crystal; symmetry; system; theory; remark; defect formation energy [eV]
tetragonal AgGa4Ir3Sr2; P-4m2, No. 115; neutral O_i center, 30-atom cell, from the pure elements; DFT (PBEsol); -; -2.0
monoclinic C4Hf5N; C2/m, No. 12; neutral O_i center, 30-atom cell, from the pure elements; BEEF-vdW; doubtful: it includes the strain energy of another functional's geometry; 1.4
triclinic ordered Si0.5Ge0.5; P1, No. 1; neutral Si_Ge center (site 4 of 7), 28-atom cell, Si-rich; r2SCAN meta-GGA; -; 0.0
hexagonal AuInN2Ti4; P-6m2, No. 187; neutral Ti_Au center, 32-atom cell, from the pure elements; DFT (PBEsol); -; 0.7
tetragonal AgCu2Pd3; P4/mmm, No. 123; neutral Vac_Pd center (8-fold site), 24-atom cell, from the pure elements; r2SCAN meta-GGA; -; 1.3
monoclinic K2SbTe4Y; P2/m, No. 10; neutral Sb_Y center, 32-atom cell, from the pure elements; TM; doubtful: it includes the strain energy of another functional's geometry; 3.7
tetragonal Pt12ScSn3; P4/mmm, No. 123; neutral H_i center, 32-atom cell, from the pure elements; DFT (PBEsol); -; 0.3
trigonal C2Sc3; P-3m1, No. 164; neutral Vac_C center, 35-atom cell, C-rich; HSE06 hybrid DFT; doubtful: it includes the strain energy of another functional's geometry; 0.6